GGA-PBEsol run on delta-Al3Ni2, point defect Pt_Ni, 1 in 12 finished: electronic DOS in a window of about ±0.4 eV centered on the Fermi energy = 0.289 states/eV per atom
N12 run on keatite (SiO2) in #96, point defect Zn_Si (site 1 of 2), 1 in 12 finished: total magnetization of the cell = 2 Bohr magnetons, highest spin magnetic moment among all atomic sites = 0.377 Bohr magnetons
HSE run on rhodium indium phosphide Rh2InP in #59, (100) facet, 7.1 Å film finished: calculated electronic band gap = 0.00 eV
r²SCAN run on MoAs2 in C2/m, Se substituting for Mo, 1 in 12 finished: lattice parameter a = 9.172 Å, b lattice parameter = 3.432 Å, c = 7.657 Å, avg. dopant–NN distance (11 neighbors) = 3.065 Å, change in average atomic volume = 2.886 %
vdW-DF-cx run on (100) Al2 As2 Ga1 P1 surface in #71, 5.4 Å film finished: electronic DOS in a window of about ±0.2 eV centered on the Fermi energy = 0.484 states/eV per atom
GGA-PBEsol run on (110) intermetallic TiRu3RhAl3 surface in #99, 8.5 Å film finished: surface energy γ = 2.52 J/m^2
rSCAN run on Hf2PtPb in P4/mmm finished: electronic DOS in a window of about ±0.4 eV centered on the Fermi energy = 0.821 states/eV per atom
GGA-PBEsol run on Co4PdNi2 in Cm finished: electronic DOS in a window of about ±0.4 eV centered on the Fermi energy = 1.173 states/eV per atom, spin polarization ratio near the Fermi energy = -66.39 %, highest spin magnetic moment among all atomic sites = 1.754 Bohr magnetons
HSE run on ordered CdS0.75Se0.25 in #31, point defect Pb_Cd (site 1 of 3), 1 in 16 (remark: doubtful: it includes the strain energy of another functional's geometry) finished: substitution energy E_sub = 0.95 eV
vdW-DF-C09 run on intermetallic MnPt2Sn4 in #166, point defect Au_Pt, 1 in 8 finished: electronic DOS in a window of about ±0.4 eV centered on the Fermi energy = 0.438 states/eV per atom, spin polarization ratio near the Fermi energy = -15.02 %, total magnetization of the cell = 14.39 Bohr magnetons, highest spin magnetic moment among all atomic sites = 3.619 Bohr magnetons
r²SCAN+SOC run on intermetallic Ca2Au4Ga3Sn in #115 finished: electronic DOS in a window of about ±0.4 eV centered on the Fermi energy = 0.376 states/eV per atom
DFT-LDA run on Hf1 Se2 Ta1 Te4 Zr1 in #8 finished: electronic DOS in a window of about ±0.4 eV centered on the Fermi energy = 0.431 states/eV per atom
mBEEF run on RbVO3 in Pbcm, (010) surface, 22.6 Å film (remark: doubtful: it includes the strain energy of another functional's geometry) finished: surface energy γ = 0.25 J/m^2
r²SCAN run on scandium cobalt tin oxide Sc2CoSnO6 in #146, point defect N_O (site 1 of 2), 1 in 24 finished: lattice parameter a = 5.301 Å, c = 14.23 Å, avg. dopant–NN distance (4 neighbors) = 2.085 Å, change in average atomic volume = -0.029 %
GGA-PBEsol run on tantalum hydride TaH2, (111) thin film, about 10 Å thick finished: work function φ = 4.23 eV
TASK run on GaAl3PAs3 in Pmm2, neutral As vacancy (next to 4 Al), 32-atom cell finished: total magnetization of the cell = 0.988 Bohr magnetons, highest spin magnetic moment among all atomic sites = 0.118 Bohr magnetons